According to strained cells' stresses (r2SCAN+rVV10), tetragonal CuIn5Te8 (space group I-4m2, #119) (temperature: 600, bands: hse06, carriers: holes, doping: 19) has a longitudinal modulus, as AMSET was given it of 56 GPa.
According to strained cells' stresses (r2SCAN), cubic LiNbTcBi (space group F-43m, #216) (temperature: 300, bands: hse06, carriers: holes, doping: 19) has a longitudinal modulus, as AMSET was given it of 216 GPa.
According to strained cells' stresses (r2SCAN), In4S3 (space group C2/m) (temperature: 600, bands: hse06, carriers: holes, doping: 19) has a longitudinal modulus, as AMSET was given it of 41 GPa.
According to strained cells' stresses (r2SCAN+rVV10), BiCuSe2 (space group Pnma) (temperature: 600, bands: hse06, carriers: electrons, doping: 19) has a longitudinal modulus, as AMSET was given it of 79 GPa.
According to strained cells' stresses (r2SCAN+rVV10), tetragonal Ag2CdGeTe4 (space group I-4, #82) (temperature: 600, bands: hse06, carriers: electrons, doping: 19) has a longitudinal modulus, as AMSET was given it of 64 GPa.
At the strained cells' stresses (r2SCAN) level, perovskite NaSbO3 (space group Pnma) (temperature: 300, bands: hse06, carriers: electrons, doping: 19) shows a longitudinal modulus, as AMSET was given it of 292 GPa.
According to strained cells' stresses (r2SCAN+rVV10), Cu2CdTiTe4 (space group P-42m) (temperature: 600, bands: hse06, carriers: holes, doping: 19) has a longitudinal modulus, as AMSET was given it of 41 GPa.
According to strained cells' stresses (r2SCAN), cubic K4CdGa12Sb6P4 (space group I-43m, #217) (temperature: 900, bands: hse06, carriers: electrons, doping: 19) has a longitudinal modulus, as AMSET was given it of 98 GPa.